| Compound | Space group | Case | Functional | Remark | Result |
|---|---|---|---|---|---|
| MoS4Te4W3 | No. 6 | - | LDA | - | average volume per atom 21.2 Å³/atom |
| CGe2Si | No. 25 | +2% uniaxial deformation along [010] | PBE | without LO-TO splitting | highest optical phonon frequency at Γ 740 cm-1 |
| Bi2MnS2Te2 | - | two-dimensional crystal | PBEsol | doubtful | IP 4.45 eV |
| Pb4SSeTe2 | No. 25 | biaxially strained by -0.8% in the (010) plane | mBJ+SOC | doubtful | mh* (harmonic average over directions) 0.080 m_0 |